PBEsol (partly with r2SCAN force constants) + T-matrix and Boltzmann transport gives gold substituting for silicon (Au<sub>Si</sub>) in 4H-carborundum (polytype 4H, Si h-site, defect charge -1, spin 2S = 2, no carrier-phonon scattering, N<sub>def</sub> = 1×10²⁰ cm⁻³, orientational average) (remark: the same calculation in r2SCAN missed its lab check on dopants that give free carriers; the defect's scattering is probably a little low; leaves out scattering by the defect's spin or reorientation; from a small supercell, whose images affect the defect strongly; rough, as its distortion may be an artifact of one k-point; the force constants are rough; sensitive to a small gap between the defect's levels) a lattice thermal conductivity at 300 K (free paths limited by boundaries to 20 nm) of 22.5 W/(m K), a lattice thermal conductivity at 300 K (free paths limited by boundaries to 100 nm) of 43.0 W/(m K) and a lattice thermal conductivity at 300 K (free paths limited by boundaries to 1000 nm) of 60.6 W/(m K).